{"compound": "orthorhombic Ta2WTi3", "space_group": "#38", "system": "same cell size and shape as Ta2WMo3", "method": "LAK", "density of states within about 0.2 eV of the Fermi level [states/eV per atom]": 1.254}